| Formula | Space group | System | Theory | Remark | Formation energy [eV] |
|---|---|---|---|---|---|
| Zr4AlC3 | P63/mmc | neutral native carbon interstitial, 48-atom host supercell, chemical potentials taken from the elemental phases | PET-OMat-S (machine-learned potential) | - | 0.33 |
| Cd3STe2 | Imm2 | neutral interstitial lithium, 30-atom host supercell, chemical potentials taken from the elemental phases | r2SCAN meta-GGA | - | -0.10 |
| ordered HfS0.2Se1.8 | P3m1 | neutral interstitial oxygen, 45-atom host supercell, chemical potentials taken from the elemental phases | DFT (PBEsol) | doubtful: it includes the strain energy of another functional's geometry | -1.99 |
| In4GaP3Sb2 | I-4m2 | neutral Sb-on-P antisite (next to 4 In), 30-atom cell, from the pure elements | PET-MAD-S 1.6+D3(BJ) (machine-learned potential) | - | 0.38 |
| Sr2TiTaO6 | Fm-3m | neutral N interstitial, 30-atom cell, from the pure elements | SevenNet-0 (machine-learned potential) | - | 5.98 |
| Ca2MnSbO6 | C2/m | neutral Ca-on-Sb antisite, 40-atom cell, from the pure elements | r2SCAN meta-GGA | not the ground state; doubtful | -1.29 |
| MgRhIn2 | Cmcm | neutral magnesium antisite on the rhodium site, 24-atom host supercell, chemical potentials taken from the elemental phases | BEEF-vdW | doubtful: it includes the strain energy of another functional's geometry | 2.02 |
| Sc2GaAl2N5 | R-3m | neutral scandium antisite on the aluminum site, 40-atom host supercell, chemical potentials taken from the elemental phases | r2SCAN+D3(BJ) | - | -1.29 |
| HfIrAl5 | P4/mmm | neutral hafnium antisite on the iridium site, 56-atom host supercell, chemical potentials taken from the elemental phases | HSE06 hybrid DFT | doubtful: it includes the strain energy of another functional's geometry | 5.56 |
| WMo2Al | Fm-3m | neutral aluminum antisite on the molybdenum site, 32-atom host supercell, chemical potentials taken from the elemental phases | r2SCAN meta-GGA | - | -0.30 |
| V7Ir | I4/mmm | neutral iridium antisite on the vanadium site (site 1 of 3), 32-site supercell, μ_V at the V-rich limit | PET-OMat-S (machine-learned potential) | - | 1.31 |
| PbCd3Se3Te | Pmm2 | neutral Se vacancy (next to 3 Cd and 1 Pb), 32-atom cell, from the pure elements | PET-OMat-S (machine-learned potential) | - | 2.33 |
| ordered Ta0.75Nb0.25P | Pmm2 | neutral vacancy on the phosphorus sublattice (site 2 of 4), 32-atom host supercell, chemical potentials taken from the elemental phases | HSE06 hybrid DFT | doubtful: it includes the strain energy of another functional's geometry | 4.65 |
| Ti4AlSnC2 | P-6m2 | neutral titanium antisite on the tin site, 32-atom host supercell, chemical potentials taken from the elemental phases | DFT (PBEsol) | - | 1.38 |
| Cu6InSi | Pmm2 | neutral vacancy on the indium sublattice, 32-atom host supercell, chemical potentials taken from the elemental phases | r2SCAN meta-GGA | - | 1.39 |
| TaW2MoS8 | P1 | neutral sulfur antisite on the tungsten site (site 1 of 2), 24-atom host supercell, chemical potentials taken from the elemental phases | r2SCAN+SOC | doubtful: it includes the strain energy of another functional's geometry | 4.95 |